Simulation summary

When a neutral N vacancy (site 1 of 2) in ZrNb4VN6 in R3 (48-atom cell) is calculated with r2SCAN, the density of electronic states g(E) within roughly 0.4 eV on either side of the Fermi level is 0.340 states/eV per atom.
We ran SOGGA11 on neutral antisite iron on the rhodium sublattice in Fe-Rh-Pt compound Fe4RhPt in F-43m (calculated in a cell of 24 atoms) and found that its density of electronic states g(E) within roughly 0.4 eV on either side of the Fermi level is 1.233 states/eV per atom, its DOS spin polarization near EF is 13.21 %, its total magnetic moment per cell is 40.81 μB and its maximum local spin moment is 2.906 μB.
We ran PBEsol on a neutral copper vacancy (site 1 of 3) in copper sulfide Cu5S4 in I-42m (calculated in a cell of 36 atoms) and found that its density of electronic states g(E) within roughly 0.4 eV on either side of the Fermi level is 0.676 states/eV per atom.
When BaMgAuSiGe in C222_1 is calculated with r2SCAN, the density of electronic states g(E) within roughly 0.4 eV on either side of the Fermi level is 0.272 states/eV per atom and the BaMgAuSi2–BaMgAuGe2 mixing energy (I-4m2 endmembers as reference) is -4.356 meV per atom.
When the Ba-Ag-Ga compound Ba3Ag8Ga3 in P-1 is calculated with r2SCAN+SOC, the density of electronic states g(E) within roughly 0.4 eV on either side of the Fermi level is 0.475 states/eV per atom.
We ran r2SCAN+SOC on a neutral Y vacancy (next to 3 As, 1 Ge and 2 S) in Y8GeAs4S3 in R-3m (32-atom cell) and found that its density of electronic states g(E) within roughly 0.4 eV on either side of the Fermi level is 0.206 states/eV per atom.
We ran vdW-DF-cx on a rhenium substitutional on manganese in indium copper manganese sulfide In2CuMnS4 in I-42m (1 of 4 replaced) and found that its density of electronic states g(E) within roughly 0.4 eV on either side of the Fermi level is 0.361 states/eV per atom, its DOS spin polarization near EF is -29.43 %, its total magnetic moment per cell is 13.51 μB and its maximum local spin moment is 4.130 μB.
When AlV3O6 in Cm is calculated with r2SCAN, the density of electronic states g(E) within roughly 0.4 eV on either side of the Fermi level is 0.329 states/eV per atom, the DOS spin polarization near EF is 99.85 % and the maximum local spin moment is 1.950 μB.
We ran r2SCAN+SOC on pentaniobium trisilicide (Nb5Si3) in Fmmm and found that its density of electronic states g(E) within roughly 0.4 eV on either side of the Fermi level is 0.385 states/eV per atom.
When SnSi3C in R3m is calculated with r2SCAN+SOC, the density of electronic states g(E) within roughly 0.4 eV on either side of the Fermi level is 0.131 states/eV per atom.
When a neutral Si vacancy (site 2 of 3) in TiNbNi2Si4 in P4mm (32-atom cell) is calculated with r2SCAN+rVV10, the density of electronic states g(E) within roughly 0.4 eV on either side of the Fermi level is 0.595 states/eV per atom.
We ran HISS on a neutral interstitial hydrogen atom in ruthenium iridium oxide RuIrO4 in I4_1md (calculated in a cell of 24 atoms) and found that its density of electronic states g(E) within roughly 0.4 eV on either side of the Fermi level is 0.266 states/eV per atom.
When the calcium iridium silver carbide Ca2IrAgC in P4/mmm is calculated with vdW-DF2, the density of electronic states g(E) within roughly 0.4 eV on either side of the Fermi level is 0.359 states/eV per atom.
We ran r2SCAN on the Hf-Mn-Pt compound HfMn3Pt12 in P4/mmm and found that its density of electronic states g(E) within roughly 0.4 eV on either side of the Fermi level is 0.639 states/eV per atom, its DOS spin polarization near EF is 17.08 % and its maximum local spin moment is 4.183 μB.
We ran vdW-DF3-opt1 on a neutral magnesium vacancy (next to 4 Ga and 8 Mg) in Mg-Ga-Sn compound Mg6GaSn in P4/mmm (calculated in a cell of 32 atoms) and found that its density of electronic states g(E) within roughly 0.4 eV on either side of the Fermi level is 0.390 states/eV per atom.
When the Ru-Co-Al compound Ru5CoAl6 in Cmmm is calculated with MS-PBEl, the density of electronic states g(E) within roughly 0.4 eV on either side of the Fermi level is 0.707 states/eV per atom.
When diindium sulfide (In2S) in P2_1/m is calculated with PBEsol, the density of electronic states g(E) within roughly 0.4 eV on either side of the Fermi level is 0.259 states/eV per atom, the Voigt–Reuss–Hill shear modulus is 21.26 GPa, the VRH Young's modulus is 54.74 GPa, the Hill-averaged Poisson ratio is 0.288, the aggregate compressional wave velocity VP is 3.428 km s⁻¹ and the transverse sound velocity vt of the polycrystalline aggregate is 1.872 km s⁻¹.
When a neutral Ti vacancy in TiAl in I41/amd (36-atom cell) is calculated with r2SCAN, the density of electronic states g(E) within roughly 0.4 eV on either side of the Fermi level is 0.751 states/eV per atom.
We ran r2SCAN on Ca3Cu2O4Cl2 in I4/mmm and found that its density of electronic states g(E) within roughly 0.4 eV on either side of the Fermi level is 0.142 states/eV per atom.
We ran r2SCAN on neutral antisite zirconium on the tungsten sublattice in zirconium titanium tungsten silicide ZrTiW2Si8 in C222 (calculated in a cell of 24 atoms) and found that its density of electronic states g(E) within roughly 0.4 eV on either side of the Fermi level is 0.293 states/eV per atom.
We ran r2SCAN+SOC on the platinum germanide Pt5Ge in C2/m and found that its density of electronic states g(E) within roughly 0.4 eV on either side of the Fermi level is 0.700 states/eV per atom.
We ran mBEEF on a neutral rhodium vacancy in Ti-Rh-Al compound TiRh2Al in I4/mmm (calculated in a cell of 32 atoms) and found that its density of electronic states g(E) within roughly 0.4 eV on either side of the Fermi level is 0.352 states/eV per atom.
We ran r2SCAN on an yttrium substitutional on lanthanum (site 2 of 2) in La-Ir-Co-Pt compound La6IrCoPt2 in R3 (1 of 24 replaced) and found that its density of electronic states g(E) within roughly 0.4 eV on either side of the Fermi level is 0.759 states/eV per atom.
When a neutral zirconium vacancy (next to 2 In and 10 Zr) in Zr-In compound Zr7In in Fm-3m (calculated in a cell of 32 atoms) is calculated with SOGGA11, the density of electronic states g(E) within roughly 0.4 eV on either side of the Fermi level is 1.421 states/eV per atom.
We ran rev-vdW-DF2 on Hf4Ti3CN6 in R3m and found that its density of electronic states g(E) within roughly 0.4 eV on either side of the Fermi level is 0.341 states/eV per atom.
We ran r2SCAN on a platinum substitutional on palladium (next to 12 Pd) in Fe-Pd compound FePd7 in Fmmm (1 of 28 replaced) and found that its density of electronic states g(E) within roughly 0.4 eV on either side of the Fermi level is 0.879 states/eV per atom, its DOS spin polarization near EF is -32.19 %, its total magnetic moment per cell is 23.41 μB and its maximum local spin moment is 3.603 μB.
When a palladium substitutional on gold (next to 3 Au) in barium gold germanide Ba2Au3Ge in Pmm2 (with 4.17% palladium) is calculated with r2SCAN, the density of electronic states g(E) within roughly 0.4 eV on either side of the Fermi level is 0.493 states/eV per atom.
When a nitrogen substitutional on boron in dicobalt boride (Co2B) in I4/mcm (1 of 8 replaced) is calculated with r2SCAN, the density of electronic states g(E) within roughly 0.4 eV on either side of the Fermi level is 0.677 states/eV per atom, the DOS spin polarization near EF is -56.00 %, the total magnetic moment per cell is 21.33 μB and the maximum local spin moment is 1.558 μB.
We ran r2SCAN on a ruthenium substitutional on iridium in Y-Ir-In compound Y4IrIn in F-43m (1 of 4 replaced) and found that its density of electronic states g(E) within roughly 0.4 eV on either side of the Fermi level is 0.769 states/eV per atom.
We ran HISS on a gallium substitutional on germanium (5-fold site) in calcium iridium indium germanide Ca2Ir4InGe3 in C222 (1 of 9 replaced) (remark: doubtful: the cells may differ in a second way, such as a distortion that only some of them made, so their differences needn't come from the stated change) and found that its density of electronic states g(E) within roughly 0.4 eV on either side of the Fermi level is 0.252 states/eV per atom.
We ran PBEsol on the V-Ru-Co-Ni compound VRuCoNi in Pmmm and found that its density of electronic states g(E) within roughly 0.4 eV on either side of the Fermi level is 0.960 states/eV per atom, its DOS spin polarization near EF is -1.77 % and its maximum local spin moment is 0.561 μB.
We ran r2SCAN-L on the Ru-Ni-Pt-Al compound Ru4NiPt3Al8 in I4/mmm and found that its density of electronic states g(E) within roughly 0.4 eV on either side of the Fermi level is 0.215 states/eV per atom.